{"compound": "tetragonal Ru2CoNi2Al5", "space_group": "P4/mmm", "system": "neutral vacant Ni site, supercell size: 40 atoms", "method": "PBEsol", "density of states within about 0.4 eV of the Fermi level [states/eV per atom]": 0.523, "spin polarisation near the Fermi level [%]": 3.09, "largest spin moment on one atom [μB]": 0.450}
{"compound": "orthorhombic Sr2Pd4CuGe3", "space_group": "C222", "system": "Au atom occupying a Pd lattice site (site 2 of 3), 1 of 12 replaced", "method": "PBEsol", "density of states within about 0.4 eV of the Fermi level [states/eV per atom]": 0.510}
{"compound": "Y4Au3Zn", "space_group": "P4/mmm", "system": "Sn substituting for Zn, 1 in 4", "method": "OFR2", "density of states within about 0.4 eV of the Fermi level [states/eV per atom]": 0.666}
{"compound": "orthorhombic Ba2F5", "space_group": "Ibam", "system": "S atom occupying a F lattice site (site 2 of 3), 1 of 20 replaced", "method": "r²SCAN", "remark": "doubtful: the average over energy may be far from the value at the Fermi level itself, and can even change the other way", "density of states within about 0.4 eV of the Fermi level [states/eV per atom]": 0.117}
{"compound": "monoclinic ordered Ta0.375Nb0.625Co", "space_group": "Cm", "method": "HSE06", "density of states within about 0.4 eV of the Fermi level [states/eV per atom]": 0.390}
{"compound": "cubic Ti4Co7Ge6", "space_group": "Im-3m", "system": "Al atom occupying a Ge lattice site, 1 of 12 replaced", "method": "r²SCAN+rVV10", "density of states within about 0.4 eV of the Fermi level [states/eV per atom]": 0.669}
{"compound": "hexagonal Ru2B3", "space_group": "P6_3/mmc", "method": "PBEsol", "density of states within about 0.4 eV of the Fermi level [states/eV per atom]": 0.205}
{"compound": "monoclinic TiTa5", "space_group": "P2_1/m", "system": "Hf atom occupying a Ti lattice site, 1 of 4 replaced", "method": "HSE06", "density of states within about 0.4 eV of the Fermi level [states/eV per atom]": 1.077}